DFT results

iron tetrafluoride (FeF4) (Cmmm, #65) (+0.75% uniaxial strain along [100]) was studied in HSE06 (remark: not the ground state), where its computed band gap equals 2.69 eV. Within ωB97X, calcite-type magnesium carbonate is found to have a computed band gap of 12.64 eV. ordered Sc0.5In0.5N (P3m1, #156) (at 8 GPa) was studied in LAK, where its volume equals 14.7 Å³/atom. Within PBEsol, Mo3W2Ru (P4/mmm, #123) is found to have a volume of 15.2 Å³/atom. Within PBEsol, SrMoF6 (I4/m) (-1% uniaxial strain along [110]) is found to have a net moment of 0.25 μB/atom. C15b MgYNi4 was studied in WC, where its computed band gap equals 0.00 eV. Hf2MoIn (P4/mmm, #123) was studied in PBEsol, where its elastic constant C13 equals 104.5 GPa, its elastic constant C33 equals 156.1 GPa, its elastic constant C44 equals 69.86 GPa, its Drude plasma energy (mean over directions) equals 4.102 eV, its Drude plasma energy (in the basal plane) equals 4.274 eV and its Drude plasma energy (along c) equals 3.732 eV. Within HSE06, In3AlAs3P (Pmm2, #25) is found to have a computed band gap of 1.03 eV. CuVN2 (R-3m) was studied in r2SCAN, where its density of states within about 0.2 eV of the Fermi level equals 0.394 states/eV per atom, its mean Fermi velocity equals 2.405 10⁵ m/s, its Drude plasma energy (mean over directions) equals 2.556 eV, its Drude plasma energy (in the basal plane) equals 2.477 eV, its Drude plasma energy (along c) equals 2.706 eV and its resistivity times mean free path, ρλ (mean over directions) equals 20.62 10⁻¹⁶ Ω m². Within MACE-MPA-0 (machine-learned potential), ordered Al0.5In0.5S (R-3m, #166) is found to have a bulk modulus of 52 GPa. Within HSE06, AgInGa2 (Pmm2, #25) (on the lattice of AgInSn2) (remark: doubtful: it relaxed to a cell whose proportions differ from the given one's by over 8%) is found to have a computed band gap of 0.00 eV. Within PBEsol, VW3CN3 (Amm2) (on the lattice of NbW3CN3) is found to have a phonon-limited resistivity at 300 K of 23.6 μΩ cm.